First-principles data

- organosilicate glass (SiCOH) with one methyl group to three Si (modelled as Si30C10O55H30), reaction Si-O + H2S → Si-SH + H-O of one molecule with one Si-O bond, at one 1.62 Å bond picked for a low transition state, with the attacked Si bonded to 4 O, and the leaving O to 2 Si at an angle of 122° to the bond: r²SCAN on r²SCAN+rVV10 geometries (remark: the same calculation in r2SCAN+rVV10 missed its lab check on reaction energies; the glass is a bond-switching model) reaction energy relative to the gas-phase molecule and the pristine glass (negative = exothermic) 0.75 eV
- amorphous ternary oxide containing gallium and zinc in a mole ratio of 1 to 1, O atom (bonded to 1 Ga and 3 Zn; 2.68 Å from the defect) at interstitial H (charge -1; as H on metal; nearest metals Zn at 1.6 Å, Zn at 1.7 Å, Ga at 2.8 Å, Ga at 3.3 Å and Zn at 3.4 Å): r2SCAN meta-GGA (remark: not checked against measurements; a learned potential made the glass; usually not the lowest form at this charge; includes a lasting rearrangement of the glass; without the cell's charged background, about 0.2 eV higher per unit of positive charge; with the core hole its sign may differ) initial-state ΔBE(O 1s) vs. the O mean in the defect-free film 0.21 eV, initial-state O 1s core-level binding energy shift relative to the same atom in the defect-free structure -0.23 eV
- fluorinated monoclinic HfO2(001), with 7.6 bridging F per nm², then modified (added HF: 0.9 per nm²), recoil ejection of H from the surface, 5.681 eV H recoil perpendicular to and away from the surface, site 0.04 Å below the outermost atom, 1 H–O surface bond, cell area 1.06 nm², 0 K, one run: r²SCAN molecular dynamics magnetic moment from the spin density inside the H's atomic spheres at a simulation time of 1.79 fs 0.00 Bohr magnetons, magnetic moment from the spin density inside the H's atomic spheres at a simulation time of 4.52 fs 0.25 Bohr magnetons, magnetic moment from the spin density inside the H's atomic spheres at a simulation time of 9.25 fs 0.34 Bohr magnetons, magnetic moment from the spin density inside the H's atomic spheres at a simulation time of 16.17 fs 0.37 Bohr magnetons
- bare Rh(111) surface, C atom (bonded to 3 H and N; one of 6 alike) of intact adsorbed Al(NMe2)3, adsorbed at an areal density of 1.01/nm²: r²SCAN ΔSCF on r²SCAN+rVV10 geometries (remark: its lab check passed, but had no case like this) C 1s BE (vs. EF, one-point calibration to experiment) 285.39 eV